Computed values

- Y-Lu-Co compound Y3LuCo4 (space group Cm): DFT (r2SCAN) volume 20 Å³/atom
- Cd2Mg3ZnS6 (space group P1): r2SCAN0 theoretical band gap 4.3 eV
- CsRb5Au2Br4 (cesium rubidium gold bromide) (space group C2/m): WC (remark: doubtful: it includes the strain energy of another functional's geometry) formation energy -1.3 eV/atom
- Al2Ni3As (space group R-3m): MACE-MPA-0 (machine-learned potential) (remark: without LO-TO splitting) highest zone-center phonon frequency 385 cm-1